* Mg3Zr2In3 (Pmmm): r2SCAN unscreened plasma frequency 4.08 eV, rms band velocity at the Fermi level 6.38 ×10⁵ m/s, bulk resistivity × electron mean free path 20.3 ×10⁻¹⁶ Ω m², min. plasma freq. 3.69 eV, largest intraband plasma frequency 4.39 eV, product of resistivity and electron mean free path along the most favourable axis 18.6 ×10⁻¹⁶ Ω m²
* Ti2GeSi (Amm2): r2SCAN compression modulus 145 GPa
* BaCuAl2 (R-3m): r2SCAN real part of the dielectric constant at a wavelength of 633 nm 1.4, imaginary part of the relative permittivity at 633 nm 11
* PSc4Se2Te (P2/m): r2SCAN atomic volume 21.3 Å³ per atom